CdBeSSe (space group #31), (001) biaxial strain, ε_∥ = +2.4%, ε_⊥ = 0 | HSE06 | theoretical smallest direct gap 2.841 eV